Calculated properties

Formula & Symmetry & System & Theory & Remark & Result \\
\hline
Ruddlesden-Popper Ba2O4Sn & I4/mmm, #139 & - & DFT-r2SCAN & - & static dielectric constant 17.4 \\
tetragonal Ru2Si4TiV & P4/mmm, #123 & at the lattice parameters of TiVNi2Si4 & PET-OMat-S (machine-learned potential) & without LO-TO splitting & highest zone-center phonon frequency 441 cm⁻¹ \\
triclinic Hg6S2SeTe3 & P1, #1 & - & DFT-r2SCAN & - & volume 31.1 Å³ per atom \\
orthorhombic Al3Co4Ge & Pmmm, #47 & - & PBEsol+SOC & - & density of states within about 0.4 eV of the Fermi level 0.534 states/eV per atom; largest spin moment on one atom 0.455 μB; largest orbital moment on one atom, in size 0.015 μB \\